First-principles data

tetragonal Na2HgO2 (001) covered by orthorhombic PtSi (011) by r²SCAN+rVV10 (remark: this method failed a lab check: work of separation) -> interfacial work of separation 1.95 J/m2
orthorhombic ZnGeN2 (100) covered by tetragonal CsN3 (101) by r²SCAN+rVV10 -> interfacial work of separation 0.73 J/m2, shortest film–substrate distance 1.97 Å, interface dipole (ID) -0.83 eV